{"compound": "hexagonal Cr₃La₂Si", "space_group": "P6₃/mmc", "method": "DFT (PBEsol)", "DOS near EF (about ±0.4 eV) [states/eV per atom]": 1.207, "isotropic shear modulus μ (Hill approximation) [GPa]": 39.99, "E_Hill [GPa]": 98.24, "elastic constant C11 [GPa]": 110.5, "elastic constant C12 [GPa]": 51.36, "elastic constant C13 [GPa]": 14.14}
{"compound": "orthorhombic Pd₂Mg", "space_group": "Pnma", "method": "DFT (r2SCAN)", "DOS near EF (about ±0.4 eV) [states/eV per atom]": 0.316}
{"compound": "Pt7Ni4", "space_group": "P-1", "system": "+2% biaxial strain in the (010) plane", "method": "DFT (r2SCAN)", "DOS near EF (about ±0.4 eV) [states/eV per atom]": 1.027, "electron spin polarization in an energy window around EF [%]": -48.04, "highest spin magnetic moment among all atomic sites [μB]": 1.015}
{"compound": "tetragonal Zn₂Ni₉Fe", "space_group": "P4/mmm", "system": "at 7.5 GPa", "method": "rSCAN", "DOS near EF (about ±0.4 eV) [states/eV per atom]": 0.747, "electron spin polarization in an energy window around EF [%]": -48.53, "highest spin magnetic moment among all atomic sites [μB]": 3.066}